Within rev-vdW-DF2, solid Fe(C5H4I)(C5H5) (C5H4I has SMILES Ic1cc[cH-]c1) (molecular crystal, space group Pc, 4 formula units per primitive cell) (remark: this method missed its lab check on differences between like compounds) is found to have a ΔZPE of sublimation of -1.8 kJ mol⁻¹.

solid Fe(C8H7F3NOS)2 (C8H7F3NOS has SMILES Cc1nc(C=C([O-])C(F)(F)F)sc1C) (molecular solid crystallizing in C2/c, primitive cell containing 4 formula units) was studied in rev-vdW-DF2 (remark: this method missed its lab check on differences between like compounds), where its ΔZPE of sublimation equals -4.3 kJ mol⁻¹.

solid Os3(CO)10ClH (molecular crystal, space group P-1, 2 formula units per primitive cell) was studied in rev-vdW-DF2 (remark: this method missed its lab check on differences between like compounds), where its ΔZPE of sublimation equals -3.5 kJ mol⁻¹.

Within rev-vdW-DF2, the process 2 BiBr3(cr) → Bi2Br6(g) (layered, space group C2/m, Z = 2 per primitive cell) (remark: this method missed its lab check on differences between like compounds) is found to have a ΔZPE of sublimation of -1.6 kJ mol⁻¹.